* LiYF4 (I41/a): DFT-r2SCAN K0 87 GPa; vs lab value: bulk modulus 81 GPa
* InSe2 (C2/m): r2SCAN+rVV10 K0 34 GPa
* TaKO2 (P63/mmc): DFT-r2SCAN K0 163 GPa
* LiVS2 (C2/m): DFT-r2SCAN K0 68 GPa
* Sc4S3 (R-3m): DFT-r2SCAN K0 91 GPa
* VAlO4 (Cmcm): r2SCAN+U K0 122 GPa
* W3Zn2O8 (P213): r2SCAN+U K0 167 GPa
* Po2Te3 (P3121): DFT-PBEsol K0 38 GPa
* OsPtAl2 (P4/mmm): DFT-r2SCAN K0 237 GPa
* NbTaO5 (Cc): DFT-r2SCAN K0 131 GPa
* Pd2CsP2 (I4/mmm): DFT-r2SCAN K0 37 GPa
* Ta3Bi2S6 (P63/mcm): DFT-r2SCAN K0 76 GPa